Calculated properties

When TiMoSi3C5 (No. 156) (+2% biaxial strain parallel to (0001), zero out-of-plane strain) is calculated with WC, the density of states N(E) averaged over approximately EF ± 0.2 eV is 0.311 states/eV per atom.

When InBi (P4/nmm) is calculated with DFT (PBEsol) (remark: doubtful: it relaxed to a cell whose proportions differ from the given one's by over 8%), the density of states N(E) averaged over approximately EF ± 0.2 eV is 0.290 states/eV per atom, the average Fermi velocity is 6.614 10⁵ m/s, the isotropic shear modulus μ (Hill approximation) is 19.78 GPa, the modulus of elasticity (Hill average) is 51.12 GPa, the elastic stiffness coefficient c11 is 66.49 GPa and the elastic stiffness coefficient c12 is 41.23 GPa.

When Li4NiZn3 (P4/mmm) is calculated with hybrid DFT (HSE06), the density of states N(E) averaged over approximately EF ± 0.2 eV is 0.305 states/eV per atom.

When Ta2NbIn (P4/mmm) (on the lattice of Zr2NbIn) is calculated with vdW-DF-cx, the density of states N(E) averaged over approximately EF ± 0.2 eV is 0.577 states/eV per atom.

We ran HSEsol+SOC on Pb4CGe3 (No. 115) and found that its density of states N(E) averaged over approximately EF ± 0.2 eV is 0.164 states/eV per atom.

When TaAl (I41/amd) is calculated with DFT (PBEsol), the density of states N(E) averaged over approximately EF ± 0.2 eV is 0.584 states/eV per atom, the average Fermi velocity is 4.861 10⁵ m/s, the free-carrier plasma energy averaged over all directions is 4.972 eV, the unscreened plasma energy in the basal plane is 4.255 eV, the intraband plasma frequency ωp (E ∥ c) is 6.162 eV and the direction-averaged resistivity scaling figure of merit (ρ0λ) is 10.79 10⁻¹⁶ Ω m².

When MnPt8 (No. 139) is calculated with vdW-DF-cx, the density of states N(E) averaged over approximately EF ± 0.2 eV is 1.238 states/eV per atom, the spin polarisation near the Fermi level is 26.32 % and the maximum atom-resolved spin moment is 3.749 μ_B.

We ran DFT (r2SCAN) on VTa2 (No. 139) and found that its density of states N(E) averaged over approximately EF ± 0.2 eV is 1.481 states/eV per atom, its average Fermi velocity is 4.105 10⁵ m/s, its free-carrier plasma energy averaged over all directions is 7.118 eV, its unscreened plasma energy in the basal plane is 7.595 eV, its intraband plasma frequency ωp (E ∥ c) is 6.054 eV and its direction-averaged resistivity scaling figure of merit (ρ0λ) is 4.764 10⁻¹⁶ Ω m².

We ran DFT (PBEsol) on HgGeSb2 (R-3m) and found that its density of states N(E) averaged over approximately EF ± 0.2 eV is 0.498 states/eV per atom, its average Fermi velocity is 10.13 10⁵ m/s, its isotropic shear modulus μ (Hill approximation) is 23.57 GPa, its modulus of elasticity (Hill average) is 63.14 GPa, its elastic stiffness coefficient c11 is 96.79 GPa and its elastic stiffness coefficient c12 is 43.69 GPa.

When La2PtAu (No. 166) is calculated with DFT (r2SCAN), the density of states N(E) averaged over approximately EF ± 0.2 eV is 0.600 states/eV per atom, the average Fermi velocity is 4.836 10⁵ m/s, the free-carrier plasma energy averaged over all directions is 4.311 eV, the unscreened plasma energy in the basal plane is 4.297 eV, the intraband plasma frequency ωp (E ∥ c) is 4.339 eV and the direction-averaged resistivity scaling figure of merit (ρ0λ) is 16.99 10⁻¹⁶ Ω m².

We ran BEEF-vdW on MoCo (No. 123) (+2% biaxial strain parallel to (001), zero out-of-plane strain) and found that its density of states N(E) averaged over approximately EF ± 0.2 eV is 0.795 states/eV per atom, its average Fermi velocity is 4.411 10⁵ m/s, its strain energy is 17.25 meV atom⁻¹ and its half-trace of the in-plane stress tensor (compression negative) is 10.51 GPa.

We ran vdW-DF-cx on NbCoMo4 (No. 35) and found that its density of states N(E) averaged over approximately EF ± 0.2 eV is 0.784 states/eV per atom.

When ZrPt2S2Te4 (No. 156) is calculated with rVV10, the density of states N(E) averaged over approximately EF ± 0.2 eV is 0.473 states/eV per atom, the isotropic shear modulus μ (Hill approximation) is 26.03 GPa, the modulus of elasticity (Hill average) is 65.46 GPa, the elastic stiffness coefficient c11 is 115.0 GPa, the elastic stiffness coefficient c12 is 36.26 GPa and the elastic stiffness coefficient c13 is 26.66 GPa.

When SrCu3Zn2 (No. 191) (in the unit cell of SrRh3Zn2) is calculated with hybrid DFT (HSE06), the density of states N(E) averaged over approximately EF ± 0.2 eV is 0.296 states/eV per atom.

We ran DFT (PBEsol) on FePdPt2 (P4/mmm) (+1.5% uniaxial strain along [110], other dimensions held) and found that its density of states N(E) averaged over approximately EF ± 0.2 eV is 1.066 states/eV per atom, its average Fermi velocity is 2.809 10⁵ m/s, its maximum atom-resolved spin moment is 3.277 μ_B, its strain energy is 3.765 meV atom⁻¹ and its tension-positive uniaxial stress is 5.441 GPa.

We ran hybrid DFT (HSE06) on Zr5Zn (No. 123) and found that its density of states N(E) averaged over approximately EF ± 0.2 eV is 0.997 states/eV per atom.

We ran DFT (r2SCAN) on CaAg5Si (No. 123) (in the unit cell of CaPd5Si) and found that its density of states N(E) averaged over approximately EF ± 0.2 eV is 0.345 states/eV per atom.

We ran mBEEF on tetrapalladium sulfide (Pd4S) (No. 114) (uniaxial strain ∥ [100]: +2.4%) and found that its density of states N(E) averaged over approximately EF ± 0.2 eV is 0.522 states/eV per atom.

We ran DFT (r2SCAN) on TiNb3 (No. 225) and found that its density of states N(E) averaged over approximately EF ± 0.2 eV is 1.761 states/eV per atom and its average Fermi velocity is 4.167 10⁵ m/s.

We ran vdW-DF3-opt1 on Sc3Pd2Ga (No. 123) (remark: doubtful: the average over energy may be far from the value at the Fermi level itself, and can even change the other way) and found that its density of states N(E) averaged over approximately EF ± 0.2 eV is 0.648 states/eV per atom.

We ran mBEEF on TiCuAl2 (P4/mmm) and found that its density of states N(E) averaged over approximately EF ± 0.2 eV is 0.451 states/eV per atom and its average Fermi velocity is 4.751 10⁵ m/s.

We ran r²SCAN+SOC on MoCuAl (No. 107) and found that its density of states N(E) averaged over approximately EF ± 0.2 eV is 0.457 states/eV per atom and its average Fermi velocity is 4.985 10⁵ m/s.

We ran hybrid DFT (HSE06) on Sc2TiAlC (No. 123) and found that its density of states N(E) averaged over approximately EF ± 0.2 eV is 0.360 states/eV per atom.

We ran DFT-LDA on HfRu2In (No. 123) and found that its density of states N(E) averaged over approximately EF ± 0.2 eV is 0.577 states/eV per atom and its average Fermi velocity is 4.190 10⁵ m/s.